Task: estimate the PBEsol on r²SCAN+rVV10 geometries result for TiO₂:Al (rutile, 2 Al_Ti + 1 V_O in 16 f.u.) (lowest arrangement found, (001) film at 0% biaxial strain, space group Fmm2, the ideal rutile cell's axes a ≤ b) (remark: not checked against measurements).
Answer: average Born effective charge of O along the a axis -2.73 e, avg. O Born effective charge (BEC, bb component) -2.73 e and site-averaged BEC of O along c -3.44 e

Q: What does PBEsol on r²SCAN+rVV10 geometries give for TiO₂ in the rutile structure with Al on 1 of the Ti sites and F on 1 of the O sites in 8 formula units (lowest-energy configuration found, (110) film epitaxially strained to IrO₂, space group Cm, axes of the ideal rutile cell with a ≤ b) (remark: not checked against measurements)?
A: The average Born effective charge of O along the a axis is -2.89 e, the avg. O Born effective charge (BEC, bb component) is -2.89 e, the site-averaged BEC of O along c is -2.99 e, the average Born effective charge of F along the a axis is -1.64 e, the avg. F Born effective charge (BEC, bb component) is -1.64 e and the site-averaged BEC of F along c is -1.56 e.

Q: What does PBEsol on r²SCAN+rVV10 geometries give for anatase-phase TiO₂ with 1 Zn substituted for Ti and 1 O atom removed in a cell of 8 formula units (lowest in energy of the configurations sampled, Cm structure relaxed to zero stress, undistorted anatase axes a ≤ b) (remark: not checked against measurements)?
A: The average Born effective charge of O along the a axis is -3.14 e, the avg. O Born effective charge (BEC, bb component) is -2.64 e and the site-averaged BEC of O along c is -2.76 e.

Q: What does PBEsol give for rutile-structured TiO₂ with 4 yttrium substituted for titanium and 2 missing oxygen atoms per 8 formula units (space group P1, lowest-energy configuration sampled, fully relaxed at zero pressure, a ≤ b in the parent rutile frame) (remark: not checked against measurements; the rutile cell is probably only metastable)?
A: The average Born effective charge of O along the a axis is -2.29 e, the avg. O Born effective charge (BEC, bb component) is -2.38 e and the site-averaged BEC of O along c is -2.48 e.

Q: What does PBEsol on r²SCAN+rVV10 geometries give for an anatase cell of 8 TiO₂ units in which bismuth replaces 1 of the titanium atoms and fluorine replaces 1 of the oxygen atoms (lowest in energy of the configurations sampled, Cm structure relaxed to zero stress, undistorted anatase axes a ≤ b) (remark: not checked against measurements; functionals give different space groups)?
A: The average Born effective charge of O along the a axis is -2.84 e, the avg. O Born effective charge (BEC, bb component) is -3.30 e, the site-averaged BEC of O along c is -2.92 e, the average Born effective charge of F along the a axis is -3.74 e, the avg. F Born effective charge (BEC, bb component) is -0.89 e and the site-averaged BEC of F along c is -0.93 e.

Task: estimate the PBEsol on r²SCAN+rVV10 geometries result for rutile TiO2 with 1 Te for Ti in 16 formula units (stress-free, space group Fmm2, the ideal rutile cell's axes a ≤ b) (remark: not checked against measurements; its symmetry isn't settled).
Answer: average Born effective charge of O along the a axis -3.14 e, avg. O Born effective charge (BEC, bb component) -3.14 e and site-averaged BEC of O along c -3.81 e

Task: estimate the PBEsol on r²SCAN+rVV10 geometries result for an anatase cell of 8 TiO₂ units in which indium replaces 1 of the titanium atoms and fluorine replaces 1 of the oxygen atoms (lowest arrangement found, stress-free, space group Cmm2, the ideal anatase cell's axes a ≤ b) (remark: not checked against measurements).
Answer: average Born effective charge of O along the a axis -2.84 e, avg. O Born effective charge (BEC, bb component) -3.21 e, site-averaged BEC of O along c -2.80 e, average Born effective charge of F along the a axis -3.48 e, avg. F Born effective charge (BEC, bb component) -0.83 e and site-averaged BEC of F along c -1.00 e

Q: What does PBEsol on r²SCAN+rVV10 geometries give for RP Ca₂ZrO₄ ((001)-oriented film, +2% in-plane biaxial strain, Pbca phase, ideal RP cell axes, a ≤ b) (remark: not checked against measurements)?
A: The average Born effective charge of O along the a axis is -2.57 e, the avg. O Born effective charge (BEC, bb component) is -2.57 e and the site-averaged BEC of O along c is -2.47 e.

Task: estimate the PBEsol on r²SCAN+rVV10 geometries result for anatase TiO2 with 1 Al for Ti and 1 F for O in 16 formula units (lowest arrangement found, stress-free, space group Pm, the ideal anatase cell's axes a ≤ b) (remark: not checked against measurements).
Answer: average Born effective charge of O along the a axis -3.09 e, avg. O Born effective charge (BEC, bb component) -3.21 e, site-averaged BEC of O along c -2.74 e, average Born effective charge of F along the a axis -2.24 e, avg. F Born effective charge (BEC, bb component) -0.87 e and site-averaged BEC of F along c -1.60 e

Task: estimate the PBEsol on r²SCAN+rVV10 geometries result for the 8-formula-unit CaTiO₃ perovskite supercell with 3 Y substituted for Ca and 3 Al for Ti (SG P1, 1 SQS cell, unstressed, pc axes a ≤ b ≤ c) (remark: not checked against measurements).
Answer: average Born effective charge of O along the a axis -2.71 e, avg. O Born effective charge (BEC, bb component) -2.74 e and site-averaged BEC of O along c -2.69 e

Q: What does PBEsol on r²SCAN+rVV10 geometries give for perovskite SrTiO3 with 6 Y for Sr and 6 Al for Ti in 8 formula units (one quasi-random cell, stress-free, space group Pm, pseudocubic axes a ≤ b ≤ c) (remark: not checked against measurements)?
A: The average Born effective charge of O along the a axis is -2.44 e, the avg. O Born effective charge (BEC, bb component) is -2.48 e and the site-averaged BEC of O along c is -2.40 e.

Q: What does PBEsol on r²SCAN+rVV10 geometries give for anatase-phase TiO₂ with 2 Ga substituted for Ti and 1 O atom removed in a cell of 8 formula units (lowest-energy config. found, stress = 0, SG C2/m, ideal anatase axes, a ≤ b) (remark: not checked against measurements; the anatase cell is probably only metastable)?
A: The average Born effective charge of O along the a axis is -2.85 e, the avg. O Born effective charge (BEC, bb component) is -2.50 e and the site-averaged BEC of O along c is -2.56 e.